At the r2SCAN level, La3Zn3Ge2SbO14 in P321 shows an electrons per atom (filled shells, Ge 4s) of 0.5, a band centre from the valence band top (filled shells, Ge 4s) of -6.95 eV, an electrons per atom (filled shells, Ge 4p) of 1.0, a band centre from the valence band top (filled shells, Ge 4p) of -4.08 eV, an electrons per atom (filled shells, Sb 5s) of 0.7 and a band centre from the valence band top (filled shells, Sb 5s) of -7.50 eV.